{"compound": "TiCrCN", "space_group": "#160", "system": "at 7.5 GPa", "method": "r²SCAN", "remark": "without LO-TO splitting", "maximum zone-center phonon frequency (no LO-TO splitting) [cm⁻¹]": 713}
{"compound": "Cu5In", "space_group": "C2/m", "system": "+1.5% biaxial strain in the (001) plane", "method": "GGA-PBEsol", "remark": "without LO-TO splitting", "maximum zone-center phonon frequency (no LO-TO splitting) [cm⁻¹]": 237}
{"compound": "AlBAs2", "space_group": "R3m", "system": "-3% uniaxial strain along [1-100]", "method": "CHGNet 0.3.0 (machine-learned potential)", "remark": "doubtful: it relaxed to a cell whose proportions differ from the given one's by over 8%; without LO-TO splitting", "maximum zone-center phonon frequency (no LO-TO splitting) [cm⁻¹]": 498}
{"compound": "LiNCO", "space_group": "#63", "method": "HSE06+D3(BJ)", "remark": "without LO-TO splitting", "maximum zone-center phonon frequency (no LO-TO splitting) [cm⁻¹]": 2305}
{"compound": "GaAl3W4Zr4", "space_group": "#38", "method": "GGA-PBEsol", "remark": "without LO-TO splitting", "maximum zone-center phonon frequency (no LO-TO splitting) [cm⁻¹]": 368}
{"compound": "Pt2Ru4WTa", "space_group": "#12", "method": "PET-MAD-S 1.6 (machine-learned potential)", "remark": "without LO-TO splitting", "maximum zone-center phonon frequency (no LO-TO splitting) [cm⁻¹]": 254}
{"compound": "Cu3InS2", "space_group": "#12", "method": "HSE", "remark": "without LO-TO splitting", "maximum zone-center phonon frequency (no LO-TO splitting) [cm⁻¹]": 318}
{"compound": "SnNi", "space_group": "#191", "method": "HSE03", "remark": "without LO-TO splitting", "maximum zone-center phonon frequency (no LO-TO splitting) [cm⁻¹]": 258}
{"compound": "Sc4O4I3Br", "space_group": "#8", "method": "r²SCAN+D3(BJ)", "remark": "without LO-TO splitting", "maximum zone-center phonon frequency (no LO-TO splitting) [cm⁻¹]": 579}
{"compound": "As4Se5", "space_group": "#11", "system": "at 3 GPa", "method": "r²SCAN+D3(BJ)", "remark": "without LO-TO splitting", "maximum zone-center phonon frequency (no LO-TO splitting) [cm⁻¹]": 261}
{"compound": "Ga2InBN4", "space_group": "#160", "method": "r²SCAN", "remark": "without LO-TO splitting", "maximum zone-center phonon frequency (no LO-TO splitting) [cm⁻¹]": 1138}
{"compound": "L10 IrTa", "method": "SevenNet-l3i5 (machine-learned potential)", "remark": "without LO-TO splitting", "maximum zone-center phonon frequency (no LO-TO splitting) [cm⁻¹]": 147}
{"compound": "PdScP", "space_group": "#216", "method": "WC", "remark": "without LO-TO splitting", "maximum zone-center phonon frequency (no LO-TO splitting) [cm⁻¹]": 264}
{"compound": "CoRuZrSc", "space_group": "#216", "system": "on the lattice of ScZrRuIr", "method": "GGA-PBEsol", "remark": "without LO-TO splitting", "maximum zone-center phonon frequency (no LO-TO splitting) [cm⁻¹]": 241}
{"compound": "SnCdPbS3", "space_group": "#156", "system": "-0.75% biaxial strain in the (0001) plane", "method": "HISS", "remark": "without LO-TO splitting", "maximum zone-center phonon frequency (no LO-TO splitting) [cm⁻¹]": 264}
{"compound": "AlPd2Y", "space_group": "#194", "system": "+1.12% shear strain between [11-20] and [1-100]", "method": "r²SCAN", "remark": "without LO-TO splitting", "maximum zone-center phonon frequency (no LO-TO splitting) [cm⁻¹]": 291}